{"compound": "MgAg2GeS4", "space_group": "I-4, #82", "method": "ensemble Monte Carlo (on r²SCAN's valleys corrected by HSE06)", "fall of the electrons' velocity between the field of its maximum and twice that field [%]": 27, "maximum drift velocity of electrons [10⁷ cm/s]": 1.57, "field at which electrons reach 90% of their maximum velocity [kV/cm]": 52, "electron mobility along the field by Monte Carlo [cm²/(V s)]": 390, "field at the electrons' peak velocity [kV/cm]": 72, "mean energy of electrons at 100 kV/cm [eV]": 0.352}
{"compound": "Ga2GeS", "space_group": "I-42d", "method": "ensemble Monte Carlo (on r²SCAN's valleys corrected by HSE06)", "fall of the electrons' velocity between the field of its maximum and twice that field [%]": 27, "maximum drift velocity of electrons [10⁷ cm/s]": 1.88, "field at which electrons reach 90% of their maximum velocity [kV/cm]": 7.1, "electron mobility along the field by Monte Carlo [cm²/(V s)]": 3400, "field at the electrons' peak velocity [kV/cm]": 9.9, "mean energy of electrons at 100 kV/cm [eV]": 0.653}
{"compound": "cubic boron arsenide", "space_group": "F-43m, #216", "method": "ensemble Monte Carlo (on r²SCAN's valleys corrected by HSE06)", "remark": "with couplings borrowed from higher states", "fall of the electrons' velocity between the field of its maximum and twice that field [%]": 5, "maximum drift velocity of electrons [10⁷ cm/s]": 1.04, "field at which electrons reach 90% of their maximum velocity [kV/cm]": 32, "electron mobility along the field by Monte Carlo [cm²/(V s)]": 1100, "mean energy of electrons at 100 kV/cm [eV]": 0.321, "mean velocity of electrons over their first 50 nm at 100 kV/cm [10⁷ cm/s]": 1.46}
{"compound": "ZnSrSe2", "space_group": "Pmn21, #31", "method": "ensemble Monte Carlo (on r²SCAN's valleys corrected by HSE06)", "fall of the electrons' velocity between the field of its maximum and twice that field [%]": 22, "maximum drift velocity of electrons [10⁷ cm/s]": 1.01, "field at which electrons reach 90% of their maximum velocity [kV/cm]": 92, "electron mobility along the field by Monte Carlo [cm²/(V s)]": 100, "field at the electrons' peak velocity [kV/cm]": 120, "mean energy of electrons at 100 kV/cm [eV]": 0.240}
{"compound": "Zn2In2S5", "space_group": "P63mc", "method": "ensemble Monte Carlo (on r²SCAN's valleys corrected by HSE06)", "fall of the electrons' velocity between the field of its maximum and twice that field [%]": 18, "maximum drift velocity of electrons [10⁷ cm/s]": 1.18, "field at which electrons reach 90% of their maximum velocity [kV/cm]": 50, "electron mobility along the field by Monte Carlo [cm²/(V s)]": 360, "mean energy of electrons at 100 kV/cm [eV]": 0.208, "mean velocity of electrons over their first 50 nm at 100 kV/cm [10⁷ cm/s]": 1.37}
{"compound": "SrAl2S4", "space_group": "R-3m", "method": "ensemble Monte Carlo (on r²SCAN's valleys corrected by HSE06)", "fall of the electrons' velocity between the field of its maximum and twice that field [%]": 32, "maximum drift velocity of electrons [10⁷ cm/s]": 1.507, "field at which electrons reach 90% of their maximum velocity [kV/cm]": 110, "electron mobility along the field by Monte Carlo [cm²/(V s)]": 180, "field at the electrons' peak velocity [kV/cm]": 150, "mean energy of electrons at 100 kV/cm [eV]": 0.081}
{"compound": "CuAlSeS", "space_group": "I212121", "method": "ensemble Monte Carlo (on r²SCAN's valleys corrected by HSE06)", "fall of the electrons' velocity between the field of its maximum and twice that field [%]": 14, "maximum drift velocity of electrons [10⁷ cm/s]": 1.47, "field at which electrons reach 90% of their maximum velocity [kV/cm]": 36, "electron mobility along the field by Monte Carlo [cm²/(V s)]": 730, "mean energy of electrons at 100 kV/cm [eV]": 0.324, "mean velocity of electrons over their first 50 nm at 100 kV/cm [10⁷ cm/s]": 1.88}
{"compound": "Cd2MgTe3", "space_group": "Cc, #9", "method": "ensemble Monte Carlo (on r²SCAN's valleys corrected by HSE06)", "fall of the electrons' velocity between the field of its maximum and twice that field [%]": 32, "maximum drift velocity of electrons [10⁷ cm/s]": 1.42, "mean velocity of electrons over their first 50 nm at 100 kV/cm [10⁷ cm/s]": 3.19, "drift velocity of electrons at 100 kV/cm [10⁷ cm/s]": 0.64}
{"compound": "zincblende gallium arsenide", "space_group": "F-43m, #216", "method": "ensemble Monte Carlo (on r²SCAN's valleys corrected by HSE06)", "fall of the electrons' velocity between the field of its maximum and twice that field [%]": 28, "maximum drift velocity of electrons [10⁷ cm/s]": 1.94, "field at which electrons reach 90% of their maximum velocity [kV/cm]": 2.5, "electron mobility along the field by Monte Carlo [cm²/(V s)]": 9700, "field at the electrons' peak velocity [kV/cm]": 3.5, "mean energy of electrons at 100 kV/cm [eV]": 0.701}
{"compound": "strontium arsenate (Sr3(AsO4)2)", "space_group": "R-3m, #166", "method": "ensemble Monte Carlo (on r²SCAN's valleys corrected by HSE06)", "remark": "with imaginary phonons left out", "fall of the electrons' velocity between the field of its maximum and twice that field [%]": 20, "maximum drift velocity of electrons [10⁷ cm/s]": 1.68, "field at which electrons reach 90% of their maximum velocity [kV/cm]": 650, "electron mobility along the field by Monte Carlo [cm²/(V s)]": 32, "field at the electrons' peak velocity [kV/cm]": 900, "mean energy of electrons at 20 kV/cm [eV]": 0.041}
{"compound": "CdAg2SiSe3S", "space_group": "Cm, #8", "method": "ensemble Monte Carlo (on r²SCAN's valleys corrected by HSE06)", "remark": "with imaginary phonons left out", "fall of the electrons' velocity between the field of its maximum and twice that field [%]": 29, "maximum drift velocity of electrons [10⁷ cm/s]": 1.664, "field at which electrons reach 90% of their maximum velocity [kV/cm]": 25, "electron mobility along the field by Monte Carlo [cm²/(V s)]": 700, "field at the electrons' peak velocity [kV/cm]": 34, "mean energy of electrons at 100 kV/cm [eV]": 0.810}
{"compound": "chalcopyrite lithium indium diselenide", "method": "ensemble Monte Carlo (on r²SCAN's valleys corrected by HSE06)", "fall of the electrons' velocity between the field of its maximum and twice that field [%]": 31, "maximum drift velocity of electrons [10⁷ cm/s]": 1.38, "field at which electrons reach 90% of their maximum velocity [kV/cm]": 56, "electron mobility along the field by Monte Carlo [cm²/(V s)]": 300, "field at the electrons' peak velocity [kV/cm]": 76, "mean energy of electrons at 100 kV/cm [eV]": 0.400}
{"compound": "LiSiS2", "space_group": "P2/m, #10", "method": "ensemble Monte Carlo (on r²SCAN's valleys corrected by HSE06)", "remark": "with couplings borrowed from higher states", "fall of the electrons' velocity between the field of its maximum and twice that field [%]": 14, "maximum drift velocity of electrons [10⁷ cm/s]": 2.11, "field at which electrons reach 90% of their maximum velocity [kV/cm]": 200, "electron mobility along the field by Monte Carlo [cm²/(V s)]": 220, "mean energy of electrons at 100 kV/cm [eV]": 0.059, "mean velocity of electrons over their first 50 nm at 100 kV/cm [10⁷ cm/s]": 1.313}
{"compound": "AlZn2AgS4", "space_group": "I-42m, #121", "method": "ensemble Monte Carlo (on r²SCAN's valleys corrected by HSE06)", "fall of the electrons' velocity between the field of its maximum and twice that field [%]": 32, "maximum drift velocity of electrons [10⁷ cm/s]": 1.873, "field at which electrons reach 90% of their maximum velocity [kV/cm]": 61, "electron mobility along the field by Monte Carlo [cm²/(V s)]": 430, "field at the electrons' peak velocity [kV/cm]": 80, "mean energy of electrons at 100 kV/cm [eV]": 0.550}
{"compound": "chalcopyrite-ordered GaSb0.5As0.5", "method": "ensemble Monte Carlo (on r²SCAN's valleys corrected by HSE06)", "fall of the electrons' velocity between the field of its maximum and twice that field [%]": 29, "maximum drift velocity of electrons [10⁷ cm/s]": 1.69, "field at which electrons reach 90% of their maximum velocity [kV/cm]": 1.0, "electron mobility along the field by Monte Carlo [cm²/(V s)]": 20000, "field at the electrons' peak velocity [kV/cm]": 1.5, "mean energy of electrons at 100 kV/cm [eV]": 0.752}
{"compound": "Zn2CaN2", "space_group": "P-3m1, #164", "method": "ensemble Monte Carlo (on r²SCAN's valleys corrected by HSE06)", "fall of the electrons' velocity between the field of its maximum and twice that field [%]": 42, "maximum drift velocity of electrons [10⁷ cm/s]": 2.67, "field at which electrons reach 90% of their maximum velocity [kV/cm]": 110, "electron mobility along the field by Monte Carlo [cm²/(V s)]": 790, "field at the electrons' peak velocity [kV/cm]": 150, "mean energy of electrons at 300 kV/cm [eV]": 1.235}
{"compound": "InBiSe3", "space_group": "R3m, #160", "method": "ensemble Monte Carlo (on r²SCAN's valleys corrected by HSE06)", "fall of the electrons' velocity between the field of its maximum and twice that field [%]": 22, "maximum drift velocity of electrons [10⁷ cm/s]": 0.82, "field at which electrons reach 90% of their maximum velocity [kV/cm]": 35, "electron mobility along the field by Monte Carlo [cm²/(V s)]": 280, "field at the electrons' peak velocity [kV/cm]": 52, "mean energy of electrons at 100 kV/cm [eV]": 0.314}
{"compound": "sulvanite-type Cu3NbS4", "space_group": "P-43m", "method": "ensemble Monte Carlo (on r²SCAN's valleys corrected by HSE06)", "fall of the electrons' velocity between the field of its maximum and twice that field [%]": 6, "maximum drift velocity of electrons [10⁷ cm/s]": 0.39, "field at which electrons reach 90% of their maximum velocity [kV/cm]": 91, "electron mobility along the field by Monte Carlo [cm²/(V s)]": 100, "mean energy of electrons at 100 kV/cm [eV]": 0.080, "mean velocity of electrons over their first 50 nm at 100 kV/cm [10⁷ cm/s]": 0.36}
{"compound": "ordered CdSnAs0.5P1.5", "space_group": "C2, #5", "method": "ensemble Monte Carlo (on r²SCAN's valleys corrected by HSE06)", "fall of the electrons' velocity between the field of its maximum and twice that field [%]": 30, "maximum drift velocity of electrons [10⁷ cm/s]": 2.60, "field at which electrons reach 90% of their maximum velocity [kV/cm]": 4.5, "electron mobility along the field by Monte Carlo [cm²/(V s)]": 8600, "field at the electrons' peak velocity [kV/cm]": 6.4, "mean energy of electrons at 100 kV/cm [eV]": 0.891}
{"compound": "ScCuBaSe3", "space_group": "Cmcm, #63", "method": "ensemble Monte Carlo (on r²SCAN's valleys corrected by HSE06)", "fall of the electrons' velocity between the field of its maximum and twice that field [%]": 30, "maximum drift velocity of electrons [10⁷ cm/s]": 0.91, "field at which electrons reach 90% of their maximum velocity [kV/cm]": 110, "electron mobility along the field by Monte Carlo [cm²/(V s)]": 85, "field at the electrons' peak velocity [kV/cm]": 150, "mean energy of electrons at 100 kV/cm [eV]": 0.103}
{"compound": "defect chalcopyrite zinc indium selenide", "method": "ensemble Monte Carlo (on r²SCAN's valleys corrected by HSE06)", "fall of the electrons' velocity between the field of its maximum and twice that field [%]": 31, "maximum drift velocity of electrons [10⁷ cm/s]": 1.57, "field at which electrons reach 90% of their maximum velocity [kV/cm]": 21, "electron mobility along the field by Monte Carlo [cm²/(V s)]": 750, "field at the electrons' peak velocity [kV/cm]": 28, "mean energy of electrons at 100 kV/cm [eV]": 0.810}
{"compound": "CdAg2SiTeSe3", "space_group": "Cm, #8", "method": "ensemble Monte Carlo (on r²SCAN's valleys corrected by HSE06)", "fall of the electrons' velocity between the field of its maximum and twice that field [%]": 25, "maximum drift velocity of electrons [10⁷ cm/s]": 1.62, "field at which electrons reach 90% of their maximum velocity [kV/cm]": 15, "electron mobility along the field by Monte Carlo [cm²/(V s)]": 1000, "field at the electrons' peak velocity [kV/cm]": 20, "mean energy of electrons at 100 kV/cm [eV]": 0.823}